First-principles data

r²SCAN run on hexagonal beryllium phosphide Be₃P₂ (P6₃/mmc) finished: mass per unit volume = 2.16 g/cm^3, ΔE vs. competing phases = 92 meV atom⁻¹, E_coh per atom = 3.87 eV atom⁻¹ [lab value: Be3P2 (Mn2O3 type, Ia-3): density = 2.234 g/cm³]
r2SCAN+rVV10 run on triclinic Au₃F₄IrO (P1) (remark: the magnetic order is undecided) finished: maximum atomic magnetic moment μ_max = 0.53 μB, saturation magnetisation μ_0M_s = 0.03 T, abs((N_↑ − N_↓)/(N_↑ + N_↓)) at EF = 18 %, lowest energy among non-FM spin configurations, referenced to FM = -22 meV per magnetic atom